DFT results

Ge3Si3N8 (space group P-6, no. 174) was studied in HSE06@PBE, where its calculated band-gap energy equals 4.4 eV.
Within rSCAN, Hf2ZrTaSi4 (space group Pmmm) (at 12 GPa) is found to have a calculated band-gap energy of 0.0 eV.